Computed values

transition-state theory on rev-vdW-DF2//r²SCAN+rVV10 run on hydroxylated α-Al2O3 (0001) with a bridging OH density of 15.3 nm⁻², reaction O-H* + SiH3Me → O-SiH2Me* + H2 (first ligand exchange), computational cell spanning 1.37 nm^2 (remark: r2SCAN+rVV10 missed its lab check on barriers; a higher saddle may lie on the way) finished: log10 of the rate of crossing the barrier in s⁻¹ (from the gas at 1 Torr, per free site, 100 °C) = -10.0, log10 of the rate of crossing the barrier in s⁻¹ (from the gas at 1 Torr, per free site, 200 °C) = -7.7, log10 of the rate of crossing the barrier in s⁻¹ (from the gas at 1 Torr, per free site, 300 °C) = -6.2, log10 of the rate of crossing the barrier in s⁻¹ (from the gas at 1 Torr, per free site, 400 °C) = -5.2, log10 of the rate constant of crossing the barrier in s⁻¹ (from the adsorbed state, 100 °C) = -3.5, log10 of the rate constant of crossing the barrier in s⁻¹ (from the adsorbed state, 200 °C) = -0.4
HSE06 run on Fe on W's site beside a vacancy of Se in free-standing monolayer 2H-WSe2 (remark: a charge is only barely stable; such values missed their lab check) finished: transition level above valence band (+1/0) = 0.10 eV, transition level below conduction band (+1/0) = 1.97 eV, transition level relative to the vacuum level (+1/0) = -5.37 eV
HISS run on Si on Ga's site with added H near the interface of Al2O3 on GaN(0001), interface 1 (Al2O3 on Ga-polar GaN(0001)), 6.1 Å into the GaN (remark: one site in one model; shallow levels aren't counted; the passivant doesn't stay bonded at the defect) finished: stable charge with the Fermi level at the VBM of GaN = 2 e, stable charge with the Fermi level at the CBM of GaN = 0.00 e
r2SCAN run on potassium metatantalate (KTaO3) (Pm-3m, #221), cubic perovskite, [100] uniaxial-stress tensile loading, transverse and shear stresses relaxed (remark: past the first instability in r2SCAN) finished: transverse strain (perpendicular to the load and to [010], at 1% tensile strain) = -0.1 %, transverse strain (perpendicular to the load and to [010], at 2.5% tensile strain) = -0.4 %, transverse strain (perpendicular to the load and to [010], at 5% tensile strain) = -0.7 %, transverse strain (perpendicular to the load and to [010], at 7.5% tensile strain) = -1.0 %, transverse strain (perpendicular to the load and to [010], at 10% tensile strain) = -1.3 %, transverse strain (perpendicular to the load and to [010], at 12.5% tensile strain) = -1.5 %
optB88-vdW//rev-vdW-DF2 run on surface reaction Ir(CH2CHCH2)(CO)3(ads) → Ir(CO)3(ads) + CH2CHCH2(ads) on Ir(111) at an initial CH2CHCH2 coverage of 3.1 nm⁻², periodic surface cell of 1.61 square nanometres (remark: the same calculation in rev-vdW-DF2 missed its lab check on clean surfaces' barriers; the barrier may be far too high, as the path may not begin at the reactant's lowest pose) finished: energy of the transition state relative to the gas-phase reactant = -2.21 eV
transition-state theory on r²SCAN+rVV10 run on α-cristobalite SiO2(101) with 4.9 single Si-OH groups per nm², reaction O-Co(C5H5)* + MeOH → O-Co(OMe)* + CpH (co-reactant's ligand exchange; following O-H* + CoCp2 → O-Co(C5H5)* + CpH; the grafted Co is bonded to one O and one OH of the surface), 1.63 nm² simulation cell (remark: this method missed its lab check on barriers; a spin crossing wasn't calculated; the products lie above the transition state; the reference surface isn't in its lowest form; the reference surface relaxed to a lower form) finished: log10 of the rate of crossing the barrier in s⁻¹ (from the gas at 1 Torr, per free site, 100 °C) = 1.2, log10 of the rate of crossing the barrier in s⁻¹ (from the gas at 1 Torr, per free site, 200 °C) = 1.0, log10 of the rate of crossing the barrier in s⁻¹ (from the gas at 1 Torr, per free site, 300 °C) = 1.0, log10 of the rate of crossing the barrier in s⁻¹ (from the gas at 1 Torr, per free site, 400 °C) = 1.0
r2SCAN run on solute Zn at the Σ9 (111)/(-1-15) asymmetric grain boundary ([1-10] tilt axis) in fcc copper, solute at its minimum-energy site, area per solute 1.00 nm² finished: shortest Zn-Cu distance from the solute = 2.54 Å, Bader charge of the Zn solute = 0.26 e, Voronoi volume of the Zn solute = 12.9 Å³
r²SCAN+rVV10 run on am-HfO2 with a surface F concentration of 6.7 at./nm², C atom (bonded to 2 H, C and Zn) of intact adsorbed ZnEt2, at a coverage of 0.84/nm² (remark: one small patch, and a learned potential made the glass; the surface is metastable, as it has a lower form; a bond of the surface opens) finished: bond length C-H = 1.10 Å, bond length C-C = 1.53 Å, bond length C-Zn = 1.95 Å, height above the adsorbate-free surface's top heavy atom = -0.7 Å
ωB97M-V/SMD//B3LYP-D4 run on the aqueous cleavage of the Si-O bond of Si(OH)3-OSi(OH)3 (a cluster model of SiO2) by HF, 2 further explicit waters, etchant at 1 mol/L, associative path (remark: this method missed its lab check; the change with temperature is unreliable) finished: Gibbs energy barrier at 80 °C (largest rise from the reactants or any minimum reached first) = 68.6 kJ/mol, log10 of the Eyring rate per bond in s⁻¹ (80 °C, 1 mol/L of etchant) = 2.7
BEEF-vdW on rev-vdW-DF2 geometries run on bare (111)-oriented aluminum surface, ordered monolayer of the carboxylic acid C12H24O2 (R-COOH → RCOO* + ½ H2, R = undecyl) (remark: this kind of calculation missed its lab check) finished: packing density with the lowest energy per molecule (out of 3.63, 4.15 and 4.84) = 3.63 molecules/nm²
r2SCAN run on cubic aluminium arsenide, pair made of As-site C and the As vacancy, charge 0, atom: C with 4 Al at 1.95 to 2.04 Å, part of the defect finished: Bader charge of C (ground state) = -2.80 e
RPBE//rev-vdW-DF2 run on SiH3CH3 on Si-terminated tetragonal WSi2(112) in the presence of preadsorbed fluorine (16.9 × 10¹⁴ atoms/cm²), periodic surface cell of 1.24 square nanometres (remark: the same calculation in rev-vdW-DF2 missed its lab check on clean surfaces; the surface itself rearranges; the layer rearranges into a lower form than its reference; the layer has a lower arrangement that the search missed; may include a further rebuilding of the surface) finished: adsorption energy (negative if bound) = 0.20 eV, change in adsorption energy from the clean surface (positive if weaker) = 0.05 eV